DFT results

| compound | symmetry | theory | result | measured |
|---|---|---|---|---|
| Nb-Ni compound Nb₂Ni₅ | Ibam, orthorhombic | r2SCAN | ρ_calc 9.08 g cm⁻³; decomposition energy ΔEd (compound minus competing phases) 71 meV per atom; cohesive energy per atom 5.36 eV per atom; N(EF) 0.92 per eV per atom | - |
| Ag4HgGe2S7 | Cc | r2SCAN+rVV10 | ρ_calc 5.36 g cm⁻³; decomposition energy ΔEd (compound minus competing phases) 4 meV per atom; cohesive energy per atom 3.36 eV per atom | density = 5.321 g/cm³ (monoclinic, X-ray density) |